First-principles data

| Compound | Space group | Method | Remark | Relative energy E_rel (reference: P1 structure) [meV per atom] |
|---|---|---|---|---|
| AlSe2 | Pa-3 | SevenNet-0 (machine-learned potential) | doubtful: it includes the strain energy of another functional's geometry | 177.3 |
| ZrSeTe | P3m1 | PET-MAD-S 1.6 (machine-learned potential) | doubtful: it includes the strain energy of another functional's geometry | -4.77 |